DFT results

The band of the antisymmetric C-H stretch of CH3 bonded to O (2 modes per cell) at the reacting site after the step MeOH → OMe* + H* (MeOH dissociates at a bond to H) on Ru(0001), with a quarter layer of O in hcp hollows (2×2) (1.0 nm² cell) was studied in r2SCAN+rVV10 (remark: such values missed their lab check in r2SCAN+rVV10; the product may have lower forms), where its intensity-weighted average harmonic wavenumber equals 3100 cm⁻¹, its Morse-corrected vibrational frequency equals 2970 cm⁻¹ and its harmonic freq. (deuterated, H → D) equals 2302 cm⁻¹.

Ti(N(CH3)2)2Cl2 adsorbed on Si/Ti-terminated C54-TiSi2(131) (axes a < b < c) was studied in rev-vdW-DF2, where its adsorption zero-point energy difference, adsorbed minus free state equals 0.06 eV, its total net Bader charge summed over the adsorbate atoms equals -0.80 e, its Δφ on adsorption at 1.11 nm² per adsorbate equals 0.04 eV and its maximum harmonic vibrational wavenumber of the adsorbate equals 3028 cm⁻¹.

Within r²SCAN, a bismuth dopant on a magnesium site in ordered Mg0.25Zn0.75Se (space group #215) (atomically ordered alloy) (remark: this charge state isn't settled) is found to have a distance between Bi and its nearest neighbor Se in the +2 charge state of 2.74 Å and a Bi off-site displacement, q = +2 of 0.00 Å.

Within HSE06 ΔSCF on r2SCAN+rVV10 geometries, a C atom (in C6H16N, which has no bond to the surface; bonded to 2 H, N and C; one of 3 alike) of reacted NEt3 (turned into C6H16N (with H from the slab, with no bond to the surface)) on hydroxyl-covered anatase TiO2(001) with a terminal OH density of 4.7 × 10¹⁴ cm⁻² (θ = 0.78 nm⁻²) (remark: the real surface's full reconstruction is left out; other products may be lower) is found to have a C 1s core ionization energy (relative to the vacuum level of the surface with no adsorbate, calibrated using one experimental peak) of 292.38 eV.

Within r²SCAN, a Ga atom (bonded to 6 O; 3.02 Å from the defect) at interstitial H (charge +1; as a hydroxyl; nearest metals Ga at 2.3 Å, Ga at 2.4 Å, Ga at 2.7 Å, Ga at 3.0 Å and Ga at 3.0 Å) in amorphous 1:4:1 indium-gallium-zinc oxide (remark: such values missed their lab check; a learned potential made the glass) is found to have a quadrupole interaction constant C_Q of the ⁷¹Ga nucleus of -25.0 MHz and an asymmetry parameter of the nuclear quadrupole interaction of 0.12.

a 3-atom Ir cluster on the bare m-WO3(001) surface (without surface reaction) was studied in GGA-PBEsol (remark: the same calculation in r2SCAN+rVV10 missed its lab check), where its energy of the heaped or upright form relative to the flat-lying form equals 0.90 eV.

An aluminum dopant on a magnesium site adjacent to hydrogen at an interstitial site in magnesium monoxide (MgO) (charge +1, spin 1/2, about Cs symmetry, nucleus: Al with 6 O at 1.89 to 1.99 Å, part of the defect, 3.5 Å from the atom with the most spin) was studied in r2SCAN on HSE06 geometries (remark: this charge is never the stable one; the isotropic part lacks core polarization), where its a_iso(²⁷Al) equals 10.2 MHz and its axial part b of the aluminum-27 hyperfine interaction (A∥ = A_iso + 2b) equals 1.06 MHz.

Within r²SCAN, a Zn atom (with a share of the trapped electrons; neighbours O at 1.96, 2.10 and 2.13 Å; nearest metal Ga at 2.59 Å; 1.66 Å from the defect) at an O vacancy (charge 0; the missing O was bonded to 2 Ga and 1 Zn; nearest metals Ga at 1.6 Å, Zn at 1.7 Å, Ga at 2.8 Å, Zn at 3.0 Å and Ga at 3.2 Å) in Ga-Zn-O in the amorphous phase (Ga:Zn at. ratio 1:1) (remark: a learned potential made the glass) is found to have a sphere-projected s population difference for the same atom (defective minus defect-free) of 0.06.

An In atom (with a share of the trapped electrons; neighbours O at 2.17, 2.17, 2.22 and 2.32 Å; nearest metal Zn at 2.74 Å; 2.77 Å from the defect) at interstitial H (charge -1; as a hydroxyl; nearest metals Zn at 2.4 Å, Zn at 2.5 Å, Zn at 2.7 Å, Zn at 2.8 Å and In at 2.8 Å) in In-Zn-O in the amorphous phase (In:Zn at. ratio 1:5) was studied in HSE06 ΔSCF on r2SCAN geometries (remark: not checked against measurements; a learned potential made the glass; it may ionize in a larger cell; metals trap two of the electrons, and in HSE06 such forms are almost never as stable as charge +1; includes a lasting rearrangement of the glass; without the cell's charged background, about 0.2 eV higher per unit of positive charge), where its EB(In 3d) − ⟨EB(In 3d, defect-free film)⟩ equals -0.73 eV.

Within r²SCAN, interstitial B in amorphous W4N (starting positions at the largest voids, after relaxation, mean over sites) (remark: this method missed its lab check; a learned potential made the glass; single hops understate the barrier to diffusion) is found to have a migration barrier of the lowest-energy single hop, relative to its starting site of 1.01 eV and a saddle-point solution energy of the lowest-barrier hop vs. bulk B of 1.00 eV.

Within r²SCAN, a phosphorus dopant on a nitrogen site adjacent to fluorine at an interstitial site in gallium mononitride (GaN) (M_tot = 0 μ_B at q = +3, M_tot = 1 μ_B at q = +2, metastable state at q = +3) (remark: it has rearranged away from the named sites; one charge is never the lowest (negative U); one charge would lose its carrier to a band; such energies were too low in their lab check) is found to have a vertical luminescence energy for conduction-band electron capture, initial defect charge +3 of 2.05 eV and a vertical optical ionization energy, hole to the valence band, initial charge state +3 of 0.32 eV.

rock-salt AlN co-doped with 8.33 at.% Sr and 8.33 at.% Ge (cation basis) (unstressed, disorder represented by a single Al40Sr4Ge4N48 quasirandom cell) was studied in r²SCAN (remark: not checked against measurements), where its lattice parameter a equals 4.188 Å.

Y-doped polar orthorhombic ZrO2 (Pca2₁) with Y on 12.5% of cation sites and charge-compensating vacancies on 3.12% of O sites ((001) film, equibiaxial strain 0%, one SQS realization, cell contents Zr28Y4O62) was studied in r²SCAN (remark: not checked against measurements; a more distorted form of the stress-free polar phase is lower), where its direction-averaged clamped-strain static permittivity equals 26.0, its static relative permittivity εr along the film normal at constant strain equals 30.8, its mean electronic dielectric constant equals 4.83, its ε11^S (static, a = long axis) equals 21.1, its static relative permittivity εr along the b axis at constant strain equals 26.1 and its low-frequency dielectric constant along [001], the polar axis, at constant strain equals 30.8.

H interstitial in 3:1:2 (In:Si:Zn) amorphous In-Si-Zn oxide (independent structural model 4 with 145 atoms) was studied in HISS (remark: a learned potential made the glass; the activation energy is too high, to judge by measurements on In-Ga-Zn oxides), where its long-range migration barrier from the lowest-energy site, charge state +1 equals 1.07 eV.

Within RPBE//rev-vdW-DF2, the reaction CH3O* → CH3* + O* on Mo/Si-terminated tetragonal MoSi2(110) (remark: not checked against measurements) is found to have an energy of reaction with all species adsorbed separately of -0.57 eV.

heavily Mo-doped α-Ga2O3 (R-3c), [Mo] = 6.5×10²⁰ cm⁻³ (1.56% of Ga sites) (periodic dopants in charge state q = 0, undoped lattice parameters from r2SCAN, w/o SOC) was studied in LAK on r2SCAN geometries (remark: not checked against measurements; one dopant per cell can't show mixed charge states), where its free carriers per dopant in the host bands equals 0.00.